Pb on Ga's site in beta-Ga2O3 [C2/m] (charge -1, on the Ga site with 6 O at 1.94 to 2.07 Å) was studied in r²SCAN, where its Bader charge on a single Ga atom at 3.3 Å from the defect centre, the lower of 2 distinct values there equals 1.90 e, its 2-atom average QTAIM charge for the higher-valued of 2 kinds of Ga site 3.3 Å from the defect centre equals 2.00 e and its QTAIM charge of a single Ga atom 3.4 Å away from the defect centre equals 1.91 e.